With RPBE on r²SCAN geometries, we obtain for Cu migration by the interstitial mechanism in Zr [P63/mmc] (remark: the same calculation in r2SCAN missed its lab check; a lower path may be missing) an energy of the highest transition state relative to the substitutional impurity of 1.45 eV. With r²SCAN + Boltzmann transport with a constant relaxation time, we obtain for KSn2 [No. 194] (geometry optimized at the r²SCAN level) (remark: this method missed its lab check on Hall coefficients for a constant mean free path) an ordinary low-field Hall coefficient R_H for B ∥ a at 295 K (negative for electrons) of 0.182 ×10⁻¹⁰ m³/C, a normal Hall coefficient at 295 K in a weak magnetic field parallel to c (negative for n-type conduction) of -4.09 ×10⁻¹⁰ m³/C and a low-field ordinary Hall constant at 295 K, averaged over field directions (positive if hole-like) of -1.24 ×10⁻¹⁰ m³/C.